Relaxed structures from a DFT study of O on C's site at the Si core of the Frank partial of vacancy type in SiC (P63mc)

They can include metastable forms and reference structures, such as a clean host or a free molecule. Learned potentials proposed many of the starting structures, and made any amorphous part.

The defect in the dipole's cell (C359OSi360, charge -1, net moment 1 μB), relaxed in r2SCAN:
720
Lattice="15.9459 -19.0004 0.0069 16.0182 19.0004 0.1043 0 0 12.3107" pbc="T T T"
C 14.194 -6.485 0.043
Si 24.798 -8.031 0.066
C 19.479 -6.543 0.059
Si 15.98 -5.928 0.056
Si 21.234 -5.859 0.064
C 16.025 -4.059 0.083
C 21.244 -3.992 0.076
C 10.704 -3.708 0.059
Si 17.789 -3.438 0.083
Si 12.544 -3.336 0.087
Si 22.979 -3.296 0.072
C 17.862 -1.566 0.103
Si 16.123 -0.937 0.122
Si 21.328 -0.902 0.089
O 21.028 0.796 0.095
C 16.112 0.928 0.139
Si 19.485 1.521 0.111
C 8.986 2.866 0.113
C 14.292 3.41 0.138
C 19.521 3.373 0.106
Si 10.73 3.749 0.141
Si 21.295 3.908 0.096
Si 16.033 4.055 0.12
C 10.688 5.608 0.106
Si 7.119 5.75 0.063
C 21.292 5.794 0.088
C 16.012 5.927 0.102
Si 12.458 6.378 0.106
Si 17.776 6.56 0.094
C 7.129 7.657 0.062
C 12.468 8.257 0.09
Si 10.66 8.688 0.083
Si 15.994 9.075 0.083
C 10.663 10.569 0.069
C 12.684 -1.51 0.161
Si 10.974 -0.869 0.217
Si 14.379 1.55 0.173
C 11.035 0.919 0.273
Si 9.216 1.024 0.386
Si 6.351 0.229 1.224
C 7.995 -3.321 1.407
Si 4.454 -2.308 1.427
C 4.491 -0.359 1.355
C 16.788 -16.752 1.489
C 18.622 -14.199 1.526
C 13.243 -14.032 1.52
Si 15.037 -13.486 1.524
Si 20.408 -13.516 1.549
C 15.047 -11.566 1.546
C 9.734 -11.098 1.528
Si 13.29 -10.82 1.542
C 7.945 -8.392 1.506
Si 11.514 -8.147 1.541
C 6.163 -5.68 1.481
Si 7.968 -5.228 1.465
C 2.627 -2.905 1.459
Si 0.79 0.323 1.453
C 6.349 2.286 1.48
Si 2.666 2.878 1.48
C 20.404 -11.586 1.573
Si 18.61 -10.994 1.562
C 18.599 -9.094 1.577
C 13.267 -8.926 1.555
C 23.924 -8.742 1.602
Si 16.83 -8.454 1.573
Si 22.118 -8.3 1.592
C 16.843 -6.564 1.593
C 22.115 -6.432 1.601
C 11.517 -6.264 1.555
Si 18.609 -5.933 1.6
Si 13.337 -5.831 1.584
Si 23.863 -5.697 1.604
C 18.643 -4.059 1.618
C 13.393 -3.982 1.622
C 23.835 -3.878 1.606
Si 15.177 -3.418 1.627
Si 20.394 -3.395 1.616
Si 9.813 -3.012 1.601
Si 25.482 -2.949 1.605
C 29.11 -2.931 1.602
C 20.483 -1.526 1.626
Si 24.211 -1.062 1.614
Si 18.716 -0.943 1.646
C 30.902 -0.305 1.585
C 25.295 0.469 1.592
Si 27.194 0.531 1.594
C 27.381 2.527 1.611
Si 29.194 3.028 1.608
Si 8.036 3.31 1.626
Si 23.911 3.795 1.624
Si 18.655 4.036 1.646
C 8.03 5.221 1.614
C 23.94 5.643 1.621
C 13.371 5.843 1.647
C 18.649 5.913 1.628
Si 25.764 6.001 1.625
Si 9.777 6.102 1.638
Si 15.127 6.536 1.639
Si 20.429 6.478 1.622
C 9.798 7.986 1.624
Si 7.983 8.38 1.604
C 15.123 8.422 1.625
C 20.423 8.37 1.614
Si 23.996 8.714 1.619
Si 13.33 8.945 1.625
Si 18.661 9.065 1.617
C 13.319 10.844 1.612
C 18.643 10.967 1.606
Si 11.509 11.308 1.607
Si 22.202 11.407 1.604
Si 16.86 11.629 1.607
C 11.494 13.223 1.602
C 16.841 13.552 1.596
Si 13.216 14.095 1.6
Si 18.637 14.17 1.586
Si 14.971 16.757 1.584
C 15.268 -1.554 1.662
Si 13.542 -0.915 1.696
C 13.557 0.927 1.722
C 18.682 0.92 1.654
Si 16.945 1.559 1.672
C 11.676 3.323 1.69
C 22.123 3.296 1.655
C 16.899 3.435 1.656
Si 13.408 3.991 1.674
C 9.944 -1.179 1.786
Si 11.82 1.508 1.785
Si 22.431 1.477 1.926
C 8.758 -0.07 2.036
C 7.279 -0.563 2.607
Si 7.177 -2.514 2.901
Si 3.564 0.304 2.93
C 14.05 -16.689 3.039
Si 15.876 -16.098 3.035
Si 8.847 -7.854 3.045
C 8.83 -5.953 3.021
Si 5.311 -4.953 3.013
C 5.344 -3.007 2.974
C 1.72 -0.326 2.978
C 3.589 2.237 3.009
Si 5.404 2.908 3.029
C 15.92 -14.17 3.059
Si 17.716 -13.555 3.068
Si 12.394 -13.29 3.063
C 17.721 -11.635 3.094
C 12.393 -11.375 3.078
Si 15.945 -10.967 3.09
Si 21.266 -10.881 3.12
Si 10.641 -10.57 3.07
C 15.937 -9.071 3.106
C 21.253 -8.993 3.126
C 10.602 -8.677 3.075
Si 14.178 -8.364 3.1
Si 19.474 -8.431 3.121
Si 24.798 -8.031 3.143
C 14.193 -6.486 3.121
C 19.479 -6.544 3.137
C 24.797 -6.161 3.143
Si 15.979 -5.929 3.134
Si 21.234 -5.858 3.141
Si 10.658 -5.573 3.093
Si 26.517 -5.249 3.146
C 10.705 -3.708 3.136
C 26.483 -3.32 3.144
Si 28.155 -2.32 3.14
C 28.073 -0.266 3.136
Si 29.961 0.356 3.129
Si 24.518 1.284 3.135
C 5.386 4.873 3.08
Si 7.119 5.75 3.141
C 7.129 7.657 3.14
C 10.662 10.569 3.146
C 21.304 10.837 3.144
C 15.975 10.979 3.149
Si 14.175 11.555 3.148
Si 19.539 11.579 3.143
C 14.147 13.495 3.14
C 19.527 13.501 3.127
Si 15.928 14.188 3.133
C 15.904 16.116 3.122
Si 17.726 16.749 3.103
C 16.025 -4.059 3.161
C 21.247 -3.992 3.152
Si 17.789 -3.439 3.162
Si 12.544 -3.336 3.165
Si 22.989 -3.303 3.151
C 17.861 -1.568 3.182
C 12.684 -1.51 3.238
C 23.147 -1.413 3.156
Si 16.123 -0.936 3.199
Si 21.347 -0.911 3.182
C 16.109 0.928 3.213
C 21.233 0.903 3.224
Si 19.528 1.545 3.199
Si 14.378 1.55 3.248
C 8.986 2.866 3.19
C 24.744 3.122 3.164
Si 26.568 3.338 3.157
C 14.291 3.411 3.214
C 19.494 3.413 3.186
Si 10.731 3.749 3.218
Si 21.261 3.962 3.183
Si 16.033 4.055 3.196
C 26.621 5.263 3.162
C 10.689 5.608 3.184
C 21.284 5.831 3.164
C 16.012 5.928 3.178
Si 23.083 6.317 3.163
Si 12.458 6.378 3.183
Si 17.777 6.561 3.169
C 23.079 8.197 3.158
C 12.468 8.256 3.167
C 17.771 8.455 3.157
Si 10.66 8.688 3.161
Si 21.325 8.943 3.153
Si 15.994 9.075 3.16
Si 10.974 -0.869 3.294
C 11.036 0.919 3.351
Si 9.216 1.024 3.464
Si 6.351 0.229 4.302
C 4.491 -0.359 4.433
Si 7.968 -5.228 4.542
C 7.995 -3.321 4.484
C 2.627 -2.905 4.537
Si 4.454 -2.309 4.504
Si 0.788 0.323 4.53
C 16.788 -16.752 4.566
C 18.622 -14.199 4.603
C 13.243 -14.033 4.598
Si 15.037 -13.486 4.603
Si 20.408 -13.516 4.626
C 15.048 -11.566 4.625
C 9.735 -11.097 4.606
Si 18.61 -10.994 4.639
Si 13.29 -10.819 4.621
C 13.267 -8.926 4.634
C 7.945 -8.391 4.584
Si 11.514 -8.147 4.619
C 11.517 -6.264 4.632
C 6.163 -5.68 4.558
C 6.349 2.286 4.557
Si 2.665 2.878 4.557
C 20.404 -11.586 4.651
C 18.599 -9.094 4.654
C 23.925 -8.742 4.68
Si 16.83 -8.455 4.651
Si 22.118 -8.3 4.67
C 16.841 -6.567 4.671
C 22.116 -6.433 4.678
Si 18.607 -5.936 4.678
Si 13.336 -5.831 4.661
Si 23.864 -5.701 4.683
C 18.639 -4.066 4.696
C 13.393 -3.982 4.7
C 23.838 -3.885 4.688
Si 15.177 -3.417 4.705
Si 20.39 -3.405 4.697
Si 9.813 -3.012 4.679
Si 25.483 -2.951 4.687
C 29.108 -2.93 4.679
C 15.268 -1.553 4.739
C 20.474 -1.553 4.709
Si 24.212 -1.067 4.693
Si 18.721 -0.936 4.72
C 30.897 -0.305 4.662
C 25.274 0.473 4.685
Si 27.184 0.532 4.679
C 18.661 0.925 4.726
Si 16.939 1.56 4.747
C 27.381 2.526 4.691
Si 29.194 3.027 4.688
Si 8.036 3.31 4.704
C 22.1 3.347 4.718
C 16.89 3.437 4.736
Si 23.892 3.786 4.702
Si 18.643 4.049 4.724
C 8.03 5.221 4.691
C 23.94 5.643 4.698
C 13.372 5.843 4.724
C 18.643 5.926 4.71
Si 25.761 6 4.702
Si 9.778 6.101 4.716
Si 15.128 6.536 4.716
Si 20.423 6.493 4.703
C 9.798 7.985 4.702
Si 7.983 8.38 4.681
C 15.124 8.422 4.702
C 20.42 8.38 4.694
Si 23.997 8.716 4.697
Si 13.33 8.945 4.703
Si 18.659 9.068 4.695
C 13.318 10.845 4.689
C 18.642 10.969 4.684
Si 11.509 11.309 4.685
Si 22.202 11.407 4.682
Si 16.859 11.63 4.685
C 11.492 13.224 4.679
C 16.841 13.553 4.673
Si 13.215 14.095 4.677
Si 18.637 14.17 4.663
Si 14.969 16.757 4.662
Si 13.543 -0.914 4.773
C 13.558 0.927 4.8
Si 22.175 1.479 4.785
C 11.676 3.323 4.767
Si 13.408 3.991 4.751
C 9.945 -1.179 4.864
Si 11.821 1.508 4.863
C 8.759 -0.07 5.114
C 7.279 -0.563 5.685
Si 7.177 -2.514 5.979
Si 3.563 0.304 6.007
C 14.051 -16.69 6.117
Si 15.877 -16.098 6.112
C 15.921 -14.171 6.137
Si 17.716 -13.555 6.146
Si 12.387 -13.297 6.14
Si 10.64 -10.57 6.147
Si 8.846 -7.853 6.123
C 8.83 -5.952 6.099
Si 5.311 -4.953 6.09
C 5.344 -3.007 6.052
C 1.719 -0.326 6.055
C 3.588 2.237 6.086
Si 5.404 2.908 6.106
C 17.721 -11.635 6.172
C 12.389 -11.38 6.156
Si 15.946 -10.968 6.168
Si 21.266 -10.882 6.198
C 15.936 -9.072 6.184
C 21.253 -8.994 6.204
C 10.601 -8.676 6.152
Si 14.178 -8.363 6.178
Si 19.474 -8.432 6.199
Si 24.798 -8.032 6.222
C 14.193 -6.486 6.198
C 19.479 -6.546 6.215
C 24.798 -6.163 6.222
Si 15.979 -5.929 6.212
Si 21.235 -5.862 6.22
Si 10.658 -5.573 6.171
Si 26.517 -5.25 6.225
C 16.025 -4.059 6.239
C 21.248 -4.001 6.231
C 10.705 -3.707 6.214
Si 17.789 -3.437 6.238
Si 12.544 -3.335 6.242
Si 22.986 -3.305 6.228
C 26.486 -3.325 6.225
Si 28.154 -2.322 6.219
C 23.14 -1.416 6.231
Si 21.338 -0.907 6.247
C 28.068 -0.266 6.216
Si 29.958 0.356 6.207
Si 24.402 1.268 6.218
C 24.71 3.098 6.234
Si 26.544 3.318 6.232
C 5.386 4.873 6.157
C 26.61 5.249 6.239
Si 7.119 5.75 6.218
C 21.28 5.841 6.243
Si 23.082 6.319 6.238
Si 17.775 6.566 6.249
C 7.129 7.657 6.218
C 23.079 8.199 6.235
C 12.469 8.256 6.245
C 17.77 8.459 6.237
Si 10.661 8.688 6.239
Si 21.324 8.945 6.233
Si 15.994 9.077 6.239
C 10.663 10.569 6.224
C 21.304 10.839 6.223
C 15.974 10.98 6.227
Si 14.174 11.556 6.226
Si 19.539 11.58 6.221
C 14.146 13.496 6.217
C 19.527 13.502 6.205
Si 15.927 14.188 6.211
C 15.902 16.116 6.199
Si 17.725 16.749 6.18
C 17.861 -1.566 6.258
C 12.684 -1.51 6.316
Si 16.124 -0.934 6.277
C 16.107 0.93 6.293
C 21.189 0.91 6.265
Si 19.498 1.546 6.269
Si 14.378 1.551 6.327
C 8.986 2.866 6.268
C 14.289 3.411 6.293
C 19.486 3.419 6.261
Si 10.732 3.749 6.296
Si 21.255 3.973 6.252
Si 16.03 4.055 6.275
C 10.689 5.607 6.262
C 16.011 5.929 6.257
Si 12.459 6.378 6.261
Si 10.974 -0.869 6.372
C 11.036 0.92 6.428
Si 9.217 1.024 6.542
Si 6.351 0.229 7.379
C 4.491 -0.359 7.51
C 16.788 -16.753 7.644
C 6.163 -5.68 7.636
Si 7.968 -5.228 7.62
C 7.995 -3.321 7.562
C 2.627 -2.905 7.614
Si 4.454 -2.309 7.582
Si 0.787 0.323 7.608
C 6.349 2.286 7.635
Si 2.665 2.878 7.635
C 18.622 -14.199 7.681
C 13.242 -14.033 7.675
Si 15.037 -13.487 7.68
Si 20.408 -13.517 7.704
C 15.047 -11.567 7.702
C 20.404 -11.586 7.728
C 9.735 -11.098 7.683
Si 18.61 -10.994 7.717
Si 13.29 -10.819 7.697
C 18.599 -9.094 7.733
C 13.267 -8.926 7.71
Si 16.83 -8.455 7.728
C 7.945 -8.391 7.663
Si 22.118 -8.301 7.749
Si 11.514 -8.147 7.697
C 16.841 -6.567 7.748
C 11.517 -6.264 7.71
Si 13.336 -5.831 7.739
C 30.897 -0.305 7.74
Si 18.637 14.17 7.741
Si 14.969 16.757 7.74
C 23.925 -8.743 7.758
C 22.116 -6.434 7.759
Si 18.607 -5.936 7.755
Si 23.864 -5.701 7.761
C 18.639 -4.066 7.773
C 13.393 -3.982 7.777
C 23.838 -3.885 7.766
Si 15.177 -3.417 7.782
Si 20.39 -3.405 7.77
Si 9.813 -3.012 7.756
Si 25.482 -2.949 7.764
C 29.107 -2.93 7.757
C 15.268 -1.553 7.817
C 20.474 -1.553 7.783
Si 24.21 -1.066 7.766
Si 18.72 -0.936 7.795
C 25.27 0.474 7.759
Si 27.181 0.531 7.76
C 18.658 0.925 7.815
Si 22.174 1.478 7.751
Si 16.938 1.56 7.829
C 27.38 2.525 7.765
Si 29.193 3.026 7.763
Si 8.036 3.31 7.782
C 11.676 3.323 7.846
C 22.099 3.347 7.785
C 16.89 3.438 7.815
Si 23.89 3.785 7.772
Si 13.408 3.991 7.83
Si 18.642 4.049 7.799
C 8.03 5.221 7.769
C 23.939 5.642 7.776
C 13.372 5.843 7.803
C 18.643 5.926 7.79
Si 25.76 6 7.779
Si 9.778 6.101 7.793
Si 15.128 6.536 7.795
Si 20.423 6.494 7.782
C 9.798 7.985 7.779
Si 7.983 8.38 7.759
C 15.124 8.422 7.781
C 20.42 8.381 7.774
Si 23.996 8.716 7.774
Si 13.33 8.945 7.781
Si 18.659 9.069 7.774
C 13.318 10.845 7.767
C 18.642 10.97 7.763
Si 11.509 11.309 7.763
Si 22.202 11.407 7.761
Si 16.859 11.63 7.763
C 11.492 13.224 7.758
C 16.841 13.553 7.751
Si 13.215 14.095 7.756
C 9.945 -1.179 7.941
Si 13.543 -0.914 7.851
C 13.558 0.927 7.88
Si 11.821 1.508 7.941
C 8.759 -0.07 8.191
C 7.279 -0.563 8.762
C 5.344 -3.006 9.13
Si 7.177 -2.514 9.056
C 1.72 -0.326 9.132
Si 3.564 0.304 9.085
C 14.049 -16.69 9.194
Si 15.876 -16.098 9.19
C 15.92 -14.17 9.215
Si 17.716 -13.555 9.224
Si 12.393 -13.29 9.217
C 17.721 -11.635 9.25
C 12.392 -11.376 9.233
Si 15.945 -10.967 9.245
Si 10.64 -10.571 9.224
C 10.601 -8.677 9.23
Si 8.847 -7.854 9.201
C 8.83 -5.953 9.177
Si 10.658 -5.573 9.248
Si 5.311 -4.953 9.168
C 3.589 2.237 9.164
Si 5.404 2.908 9.184
C 5.386 4.873 9.235
Si 21.266 -10.882 9.275
C 15.936 -9.071 9.262
C 21.253 -8.994 9.282
Si 14.178 -8.364 9.256
Si 19.474 -8.431 9.277
Si 24.798 -8.031 9.3
C 14.193 -6.486 9.276
C 19.479 -6.544 9.293
C 24.797 -6.161 9.302
Si 15.979 -5.929 9.289
Si 21.234 -5.859 9.298
Si 26.517 -5.249 9.303
C 16.024 -4.059 9.316
C 21.247 -3.993 9.31
C 10.705 -3.708 9.292
Si 17.788 -3.439 9.314
Si 12.544 -3.336 9.32
Si 22.988 -3.303 9.304
C 26.483 -3.321 9.304
Si 28.155 -2.32 9.298
C 17.86 -1.568 9.334
C 23.146 -1.412 9.308
Si 21.345 -0.911 9.31
C 28.072 -0.266 9.296
Si 29.96 0.356 9.286
C 21.225 0.903 9.305
Si 24.5 1.284 9.309
Si 19.523 1.545 9.339
C 8.986 2.866 9.346
C 24.741 3.121 9.304
Si 26.565 3.335 9.305
C 19.492 3.414 9.337
Si 21.259 3.964 9.319
C 26.62 5.262 9.317
C 10.689 5.608 9.339
Si 7.119 5.75 9.296
C 21.283 5.833 9.322
C 16.012 5.928 9.337
Si 23.082 6.318 9.312
Si 12.458 6.378 9.339
Si 17.777 6.561 9.329
C 7.129 7.657 9.295
C 23.079 8.197 9.313
C 12.468 8.256 9.323
C 17.771 8.455 9.317
Si 10.66 8.688 9.316
Si 21.324 8.943 9.312
Si 15.994 9.075 9.317
C 10.663 10.569 9.302
C 21.304 10.838 9.302
C 15.975 10.979 9.304
Si 14.175 11.555 9.304
Si 19.539 11.579 9.299
C 14.147 13.495 9.295
C 19.527 13.502 9.283
Si 15.928 14.188 9.289
C 15.903 16.116 9.277
Si 17.726 16.749 9.258
C 12.684 -1.51 9.394
Si 10.974 -0.869 9.45
Si 16.123 -0.936 9.355
C 16.108 0.929 9.375
Si 14.377 1.551 9.407
C 14.291 3.411 9.373
Si 10.731 3.749 9.374
Si 16.033 4.055 9.354
C 11.036 0.919 9.507
Si 9.216 1.024 9.619
Si 6.351 0.229 10.457
C 7.995 -3.321 10.64
C 4.491 -0.359 10.588
Si 22.428 1.481 10.593
C 16.788 -16.752 10.722
C 7.945 -8.392 10.741
C 6.163 -5.68 10.714
Si 7.968 -5.228 10.698
C 2.627 -2.905 10.692
Si 4.454 -2.308 10.659
Si 0.789 0.323 10.685
C 6.349 2.286 10.713
Si 2.666 2.878 10.712
C 18.622 -14.199 10.758
C 13.243 -14.033 10.753
Si 15.037 -13.486 10.759
Si 20.408 -13.516 10.782
C 15.047 -11.566 10.78
C 20.404 -11.586 10.806
C 9.735 -11.098 10.761
Si 18.61 -10.994 10.795
Si 13.29 -10.82 10.776
C 18.599 -9.094 10.81
C 13.267 -8.927 10.789
C 23.924 -8.742 10.836
Si 16.83 -8.454 10.806
Si 22.118 -8.3 10.826
Si 11.514 -8.147 10.774
C 16.843 -6.565 10.826
C 22.115 -6.432 10.836
C 11.517 -6.264 10.788
Si 18.609 -5.933 10.833
Si 13.336 -5.831 10.817
Si 23.863 -5.698 10.84
C 23.835 -3.879 10.846
Si 9.813 -3.012 10.834
Si 25.482 -2.95 10.846
C 29.11 -2.931 10.834
Si 24.213 -1.063 10.843
C 30.901 -0.305 10.817
Si 27.192 0.531 10.844
C 27.381 2.526 10.844
Si 29.194 3.027 10.843
C 22.122 3.3 10.845
Si 23.91 3.795 10.849
C 8.03 5.221 10.847
Si 7.983 8.38 10.837
C 13.319 10.844 10.845
C 18.643 10.967 10.84
Si 11.509 11.308 10.84
Si 22.202 11.407 10.838
Si 16.86 11.629 10.841
C 11.493 13.223 10.835
C 16.841 13.552 10.829
Si 13.216 14.095 10.833
Si 18.638 14.17 10.819
Si 14.971 16.757 10.817
C 18.642 -4.06 10.851
C 13.393 -3.982 10.855
Si 15.177 -3.418 10.859
Si 20.393 -3.396 10.85
C 15.268 -1.554 10.895
C 20.48 -1.528 10.865
Si 13.542 -0.915 10.929
Si 18.714 -0.943 10.869
C 25.293 0.469 10.852
C 18.677 0.92 10.886
Si 16.941 1.559 10.905
Si 8.036 3.31 10.859
C 11.676 3.323 10.923
C 16.898 3.435 10.895
Si 13.408 3.991 10.908
Si 18.654 4.037 10.877
C 23.94 5.644 10.853
C 13.371 5.843 10.881
C 18.648 5.914 10.872
Si 25.764 6.001 10.856
Si 9.777 6.102 10.871
Si 15.127 6.536 10.873
Si 20.429 6.479 10.864
C 9.798 7.986 10.857
C 15.123 8.422 10.859
C 20.422 8.371 10.854
Si 23.996 8.714 10.852
Si 13.33 8.945 10.859
Si 18.661 9.065 10.853
C 9.944 -1.179 11.019
C 13.557 0.927 10.958
Si 11.82 1.508 11.019
C 8.758 -0.07 11.269
C 7.279 -0.563 11.84
Si 7.177 -2.514 12.134
Si 5.311 -4.953 12.246
C 5.344 -3.007 12.208
C 1.721 -0.326 12.21
Si 3.564 0.304 12.163
C 3.589 2.237 12.241
C 14.052 -16.689 12.272
Si 15.878 -16.098 12.268
C 15.921 -14.17 12.292
Si 17.717 -13.555 12.301
Si 12.386 -13.299 12.295
C 17.721 -11.634 12.327
C 12.388 -11.381 12.311
Si 15.946 -10.967 12.323
Si 10.639 -10.57 12.302
C 15.937 -9.07 12.339
C 10.601 -8.677 12.308
Si 14.179 -8.363 12.333
Si 8.847 -7.854 12.278
C 8.83 -5.953 12.255
Si 10.658 -5.573 12.326
Si 5.404 2.908 12.261
C 5.386 4.873 12.313
Si 17.726 16.749 12.335
Si 21.266 -10.881 12.353
C 21.252 -8.993 12.359
Si 19.473 -8.431 12.354
C 24.798 -6.161 12.378
Si 26.519 -5.25 12.38
C 26.487 -3.322 12.38
Si 28.16 -2.321 12.374
C 23.12 -1.384 12.386
C 28.086 -0.267 12.371
Si 29.966 0.355 12.362
Si 24.403 1.252 12.378
C 24.705 3.087 12.389
Si 26.546 3.313 12.386
C 26.607 5.245 12.394
Si 23.083 6.312 12.393
C 23.077 8.192 12.391
C 17.77 8.454 12.392
Si 21.325 8.943 12.388
C 21.304 10.837 12.378
C 15.975 10.978 12.382
Si 14.175 11.555 12.381
Si 19.539 11.579 12.376
C 14.147 13.495 12.373
C 19.527 13.501 12.36
Si 15.928 14.187 12.366
C 15.904 16.116 12.355
